Compound & Symmetry & Functional & Result \\
\hline
Cs2RbCoF6 & Immm & r2SCAN+U & mean Bader basin volume (Cs) 35.0 Å³; mean Bader basin volume (Rb) 23.2 Å³; mean Bader basin volume (Co) 7.2 Å³; mean Bader basin volume (F) 15.5 Å³ \\
Ca1 O5 Ti2 & No. 5 & r2SCAN meta-GGA & mean Bader basin volume (Ca) 12.7 Å³; mean Bader basin volume (Ti) 6.9 Å³; mean Bader basin volume (O) 13.7 Å³ \\
C12H12Cl2N2O3 & No. 2 & r2SCAN+rVV10 & mean Bader basin volume (C) 9.0 Å³; mean Bader basin volume (H) 6.0 Å³; mean Bader basin volume (O) 15.6 Å³; mean Bader basin volume (N) 11.4 Å³; mean Bader basin volume (Cl) 30.5 Å³ \\
P1 Si3 V12 & No. 47 & r2SCAN meta-GGA & mean Bader basin volume (V) 11.1 Å³; mean Bader basin volume (Si) 17.4 Å³; mean Bader basin volume (P) 17.4 Å³ \\